Calculated properties

* BeFeSi (No. 107): DFT (r2SCAN) shear modulus μ 189 GPa, Young's modulus of elasticity 440 GPa
* magnesium aluminum oxide spinel (No. 227): DFT (r2SCAN) shear modulus μ 107 GPa, Young's modulus of elasticity 272 GPa [experiment: shear modulus 108 GPa (spinel, single crystal, 298 K, Hill average from single-crystal elastic constants), Young's modulus 240 GPa (spinel, ceramic, sintered, about 5% porosity)]
* Pd5Ni6Ge6 (No. 139): DFT (r2SCAN) shear modulus μ 45 GPa, Young's modulus of elasticity 124 GPa
* RhGa3O6 (No. 12): DFT (r2SCAN) shear modulus μ 73 GPa, Young's modulus of elasticity 193 GPa
* Al5Ag3S9 (No. 9): r2SCAN+rVV10 shear modulus μ 21 GPa, Young's modulus of elasticity 55 GPa
* HfZnN2 (No. 156): DFT (r2SCAN) shear modulus μ 94 GPa, Young's modulus of elasticity 243 GPa
* cadmium silicon diarsenide (CdSiAs2) (No. 115): r2SCAN+rVV10 shear modulus μ 30 GPa, Young's modulus of elasticity 79 GPa
* Rh3Ni3LuAs4 (No. 187): DFT (r2SCAN) shear modulus μ 65 GPa, Young's modulus of elasticity 174 GPa
* rubidium tribromide (RbBr3) (No. 62): r2SCAN+rVV10 shear modulus μ 6 GPa, Young's modulus of elasticity 15 GPa
* Ca2Mg3CdP4 (P-3m1): DFT (r2SCAN) shear modulus μ 44 GPa, Young's modulus of elasticity 107 GPa
* orthorhombic rhodium monogermanide: DFT (r2SCAN) shear modulus μ 64 GPa, Young's modulus of elasticity 170 GPa
* PtCoP (No. 62): DFT (r2SCAN) shear modulus μ 76 GPa, Young's modulus of elasticity 196 GPa
* Zn2Ni (No. 62): DFT (r2SCAN) shear modulus μ 36 GPa, Young's modulus of elasticity 100 GPa
* NaSr2Ir6Be2B4 (Fddd): DFT (r2SCAN) shear modulus μ 53 GPa, Young's modulus of elasticity 141 GPa
* ZnAl2Te2Se2 (C2): r2SCAN+rVV10 shear modulus μ 25 GPa, Young's modulus of elasticity 61 GPa
* Sc6Rb2Se6S3 (No. 162): DFT (r2SCAN) shear modulus μ 21 GPa, Young's modulus of elasticity 53 GPa